Calculated properties

Compound, Space group, Case, expt., Functional, Remark, Magnetization M [μB per atom]
Fe7Co4Ni3, "P4/mmm, no. 123", -1% uniaxial strain along [001], -, PBE, -, 2.0
RuFe4, "Fmmm, no. 69", +5.4% shear strain between [001] and [100], -, PBEsol, -, 2.0
PtCo11, "Pmm2, no. 25", at 10 GPa, -, LDA, -, 1.4
breathing pyrochlore CuGaCr4S8, -, -, -, HSE06, -, 0.9
Y3Ni13B2, "P6/mmm, no. 191", at 1.5 GPa, "Y3Ni13B2 (phase not stated) at ambient pressure: saturation moment per atom = 0.0139 μB (5 K, in 5 T, weak ferromagnetism)", PBEsol, -, 0.1
CuPdNiSn, "F-43m, no. 216", on the lattice of CuPdNiGa, -, PBE, -, 0.0
AuNiO2, "P63/mmc, no. 194", -, -, PBEsol, -, 0.2
InCrO3, "R3c, no. 161", -2% biaxial strain in the (11-20) plane, -, LDA, -, 0.6
Cu2GaVSe4, I-4, -, -, PBEsol, -, 0.2
Na4FeNi2O6, "C2/m, no. 12", -, -, r2SCAN, -, 0.3
Mg3CdCu4O8, "Pm, no. 6", -, -, PBEsol, -, 0.1
BaSrMgReO6, "F-43m, no. 216", +1.5% uniaxial strain along [001], -, PBE, -, 0.1
MoVS4, "P-6m2, no. 187", -, -, PBE+D3(BJ), -, 0.1
HfV2IrO8, "C2/m, no. 12", -, -, RPBE, -, 0.1
VN, I4/mmm, on the lattice of CrN, -, HSEsol, -, 0.0
TiVS4, -, two-dimensional structure, -, PBE, doubtful, 0.0
NiAgCo2, P4mm, -, -, PBE, -, 1.0
Ni2Cl3Br, C2/m, +3% biaxial strain in the (001) plane, -, r2SCAN, -, 0.7
Fe5Ni3, "C2, no. 5", -, "Fe0.625Ni0.375 (alloy): saturation moment per atom = 1.914 μB (2 K, mean moment, mainly fcc)", PBEsol, -, 1.8
FeMnF4, "Cmmm, no. 65", -, -, PBE, -, 0.2
Sr2CoCr2O6, "I4/mmm, no. 139", -, -, PBE+U, -, 0.9
Fe3Pt5, "Pm, no. 6", -, -, r2SCAN, -, 1.4
TiAlP2, "P-4m2, no. 115", -, -, BLYP, -, 0.2
NiO, "R-3m, no. 166", +3.6% shear strain between [11-20] and [1-100], -, PBE, -, 0.0